DFT results

harmonic transition-state theory on optB88-vdW//rev-vdW-DF2 gives CHCCHCHCHCCH* dissociation to CHCCHCHCHCC* + H* at the (100) surface of rhodium (remark: the same calculation in rev-vdW-DF2 missed its lab check on barriers) a log10 of the forward rate constant in s⁻¹ (200 °C) of 4.4, a log10 of the forward rate constant in s⁻¹ (300 °C) of 6.0, a log10 of the forward rate constant in s⁻¹ (400 °C) of 7.1 and a log10 of the backward rate constant in s⁻¹ (300 °C, per site at unit coverages) of 7.2.

rev-vdW-DF2 predicts that SiH2CH3 adsorbed on the PF3-precovered Si-terminated CoSi2(111) surface (1.8 PF3/nm²) (1.12 nm² cell) (remark: this method missed its lab check on clean surfaces) has a formation energy (against CH4(g), SiH4(g) and H2(g)) of -0.61 eV and a change in adsorption energy from the clean surface (positive if weaker) of 0.03 eV.

harmonic transition-state theory on optB88-vdW//rev-vdW-DF2 gives NH3* + I* → NH2* + HI* on Mo(110) (6.2 I/nm² precoverage) (1.12 nm² cell) (remark: the same calculation in rev-vdW-DF2 missed its lab check on clean surfaces' barriers; the barrier may be too high, as the path starts above the reactants' lowest state) a log10 of the forward rate constant in s⁻¹ (200 °C, per site at unit coverages) of -5.2, a log10 of the forward rate constant in s⁻¹ (300 °C, per site at unit coverages) of -2.1, a log10 of the forward rate constant in s⁻¹ (400 °C, per site at unit coverages) of 0.2 and a log10 of the backward rate constant in s⁻¹ (300 °C, per site at unit coverages) of 10.6.

HISS gives F on O's site next to interstitial H in α-quartz SiO2 (space group P3221) (net spin 0 μB at charge +2 and 1 μB at charge +1, in a metastable form at charge +1) (remark: one charge is never the lowest (negative U); the pair isn't bound at some charges; the carrier changes its orbital on the way; one vibration describes it poorly; such barriers missed their lab check, and real ones can be far lower) a classical capture barrier from the configuration-coordinate curves (hole capture at charge +1) of 2.31 eV.

HSE06 on r²SCAN+rVV10 geometries predicts that polar orthorhombic (Pca21) HfO2 with C on 1.56% of the anion sites and compensating vacancies on 1.56% of the O sites (stress-free, Hf32CO62 cell, uniform polarization reversal with the polar and spacer layers swapping roles) (remark: another path to the same state is lower) has a calculated band gap (at the transition state) of 3.49 eV.

HSE06 predicts that a substitutional manganese impurity at the zirconium site (MnZr) in monoclinic zirconium(IV) oxide (charge 0, spin 3/2, about C1 symmetry, nucleus: O with 1 Mn at 2.03 Å and 3 Zr at 2.17 to 2.31 Å, 2.03 Å from the atom with the most spin) has a principal ¹⁷O hyperfine value (smallest in size) of -2.13 MHz, a principal ¹⁷O hyperfine value (middle in size) of -2.43 MHz, a principal ¹⁷O hyperfine value (largest in size) of 4.33 MHz and a core-polarization part of the isotropic ¹⁷O hyperfine coupling of -1.22 MHz.

DD-RSH-CAM gives a substitutional potassium impurity at the aluminum site (KAl) in CuAu-ordered Ga0.5Al0.5As (an ordered alloy) a distance from the K atom to its nearest neighbour, As (charge -2) of 2.89 Å and a displacement of the K atom from the lattice site (charge -2) of 0.89 Å.

r²SCAN with a full core hole gives an O atom (neighbours Ga at 1.88 Å (which has 4 O), In at 2.18 Å (5 O), In at 2.25 Å (4 O), In at 2.34 Å (5 O); 2.6 Å from the defect) at an O vacancy (charge 0; the missing O was bonded to 3 In; nearest metals In at 1.9 Å, In at 2.0 Å, In at 2.6 Å, Ga at 2.7 Å and Ga at 3.2 Å) in a-In–Ga–Zn–O with cation ratio In:Ga:Zn = 2:1:3 (1 eV broadening, energy scale calibrated to ZnO's measured peak) (remark: not checked against measurements; a learned potential made the glass) a peak cross-section of the O K-edge absorption (1st of 4 peaks) of 0.90 Mb, a peak cross-section of the O K-edge absorption (2nd of 4 peaks) of 0.84 Mb, a peak cross-section of the O K-edge absorption (3rd of 4 peaks) of 0.64 Mb and a peak cross-section of the O K-edge absorption (4th of 4 peaks) of 0.39 Mb.

rev-vdW-DF2//r²SCAN+rVV10 predicts that the reaction ZrH2* + F* + H2(g) → ZrH3* + HF(g) at a top Zr atom (originally bonded to 6 F; already out on the surface, 6.4 Å from its lattice site) on fluorinated (-111) surface of monoclinic ZrO2 with 18.0 F atoms per nm² (in a rebuilt form of the surface, 1.33 nm² cell) (remark: not checked against measurements; includes a rearrangement of the surface; the surface has many rebuilt forms, and lower ones may exist; the surface is metastable, as it has a lower form) has a reaction energy of the ligand's uptake of 1.62 eV.

RPBE//rev-vdW-DF2 predicts that the reaction NiCp2* + H* → Ni(Cp)* + CpH* on Al-terminated Ni2Al3(10-11) (remark: this method puts whole depositions too far uphill) has a reaction energy (each species adsorbed separately) of -2.62 eV.

LAK with a full core hole on r²SCAN geometries gives an O atom (neighbours Ga at 1.82 Å (which has 4 O), Ga at 1.86 Å (5 O), Ga at 2.16 Å (5 O)) in amorphous form of Ga2O3 (defect-free, quenched sample 6, rearranged to a lower form, 1 eV broadening, energy scale calibrated to ZnO's measured peak) (remark: not checked against measurements; a learned potential made the glass) a peak cross-section of the O K-edge absorption (1st of 3 peaks) of 0.93 Mb, a peak cross-section of the O K-edge absorption (2nd of 3 peaks) of 0.91 Mb and a peak cross-section of the O K-edge absorption (3rd of 3 peaks) of 0.72 Mb.

ωB97M-V/SMD//B3LYP-D4 predicts that the hydrolysis of the Si-Si bond in SiF3-SiH2F (a cluster model of silicon) in aqueous solution (3 further explicit waters, in pure water, associative path) (remark: this method missed its lab check) has a Gibbs energy barrier at 25 °C (largest rise from the reactants or any minimum reached first) of 79.7 kJ/mol and a log10 of the Eyring rate per bond in s⁻¹ (25 °C, in pure water) of -1.2.

HISS gives the H interstitial near the amorphous Al2O3/monolayer MoS2 interface (0.4 Å into the monolayer MoS2 from interface 2, bonded to 1 S at charge +1, bonded to 1 S at charge -1) (remark: one site in one model; shallow levels aren't counted) a stable charge with the Fermi level at the VBM of monolayer MoS2 of 1 e and a stable charge with the Fermi level at the CBM of monolayer MoS2 of -1 e.

HSE06 gives H interstitial near the a-SiO2/β-Ga2O3(010) interface (0.0 Å into the β-Ga2O3 from interface 2, bonded to 1 O at charge +1, bonded to 1 Ga at charge -1) (remark: one site in one model; one charge is only metastable; the H stays a proton, with its electrons on the stack's own atoms; this method missed its lab check) a transition level above valence band of amorphous SiO2 (0/-1) of 4.01 eV and a transition level below conduction band of amorphous SiO2 (0/-1) of 3.47 eV.

r²SCAN+rVV10 gives a single Sn adatom on θ-TaN(0001) carrying a complete NH layer on the next N sites (remark: this method missed its lab check on metal adatoms; the program warned about an electronic state; the slab's magnetism may be an artefact; an idealized termination) an adsorption energy from the free atom (negative if bound) of -2.838 eV.

r²SCAN with HSE06 band edges predicts that a substitutional silicon impurity at the nitrogen site (SiN) in monoclinic Al7BN8 (space group Cm, No. 8) (an ordered alloy, on the 2a site with 1 B + 3 Al neighbours at a mean 1.83 Å, with the pure elements as reservoirs) (remark: an unsure finite-size correction; not checked against measurements) has a formation energy with Fermi level in mid gap of 8.29 eV and a most stable charge with Fermi level in mid gap of 3 e.

rev-vdW-DF2 predicts that the H adatom on I-precovered, Si-terminated Mo3Si(110) (5.9 I/nm²) (1.35 nm² cell) (remark: this method missed its lab check on clean surfaces) has a formation energy (against H2(g)) of -0.05 eV and a change in adsorption energy from the clean surface (positive if weaker) of 0.04 eV.

r2SCAN predicts that a substitutional vanadium impurity at the zirconium site in zircon (ZrSiO4) has a unpaired electrons (charge +1) of 0.0, a unpaired electrons (charge 0) of 1, a unpaired electrons (charge -1) of 2, a unpaired electrons (charge -2) of 3, a local moment on the V atom (charge 0, in its PAW sphere) of 1.05 μB and a local moment on the V atom (charge -1, in its PAW sphere) of 1.87 μB.

HSE06 on r²SCAN+rVV10 geometries predicts that Lu-doped antipolar orthorhombic Pbca HfO2 with 6.25% Lu on the cation sites and 1.56% charge-compensating O vacancies on the O sites (clamped to the polar phase's (111) plane at -2% biaxial strain, in its own lowest orientation, one quasi-random Hf30Lu2O63 cell) (remark: not checked against measurements) has a calculated band gap (counting any defect levels) of 4.90 eV.

HSE06 predicts that a Ga vacancy with added 2 H near the interface of Al2O3 on As-terminated In0.5Ga0.5As(001) (5.4 Å into the In0.5Ga0.5As from interface 1, the upper As-terminated (001) face of In0.5Ga0.5As against Al2O3) (remark: one site in one model) has a net spin moment (charge state 0) of 1 μB and a largest Hirshfeld spin of one atom, on As (charge state 0) of 0.47 μB.

TASK on r²SCAN+rVV10 geometries gives 2H-MoTe2 (P63/mmc) with As on 1% of the Te sites (2.6×10²⁰ cm⁻³) (bulk layered crystal, periodic array of neutral dopants, at the undoped r2SCAN+rVV10 lattice, no spin-orbit coupling) (remark: the same calculation in HSE06 missed its lab check) a calculated change in the band gap (undoped host with as many holes in jellium) of 0.002 eV.

TASK on r²SCAN geometries gives Zn2SnO4 (P4122) with Al on 3.12% of the Zn sites (7.7×10²⁰ cm⁻³) (periodic array of neutral dopants, site beside 6 O, at the undoped r2SCAN lattice, no spin-orbit coupling) (remark: the same calculation in HSE06 missed its lab check) a Fermi level above the valence band edge of 3.725 eV, a rise of the absorption edge of 0.824 eV, an optical effective mass of the electrons of 0.420 m_e and a unscreened plasma energy of 1.59 eV.

r2SCAN gives Mn replacing Ni at the coincidence-site interface joining the (110) face of NiAl to the (110) face of body-centred cubic Ta (one solute atom per 0.70 nm², matched at 2:3 surface cells, rotated by 0°, Ta strained by 0.1% and 0.1%) (remark: this method missed its lab check; an idealized interface, with no sites tried inside the Ta; the conductor would break within itself first) a Rice-Wang change in the work of separation per solute atom (negative if embrittling) (solute on the NiAl fracture surface) of -0.16 eV and a change in the work of separation per area (solute on the NiAl fracture surface) of -0.04 J/m².

r²SCAN molecular dynamics gives one impact of a neutral 25 eV Ar atom on clean α-Al2O3(0001) surface (incident along the normal, on a line that passes 0.74 Å from O 0.1 Å below the top and 1.36 Å from Al at the top, slab at 0 K, depths below the host's highest atom, negative above it) (remark: the total energy wasn't well conserved; one trajectory, not a mean) a gain in potential energy (at 1.2 fs) of -0.03 eV, a gain in potential energy (at 7.1 fs) of -0.04 eV, a gain in potential energy (at 13 fs) of 0.27 eV, a gain in potential energy (at 18.9 fs) of 2.78 eV, a gain in potential energy (at 26.5 fs) of 11.01 eV and a gain in potential energy (at 43.7 fs) of 15.37 eV.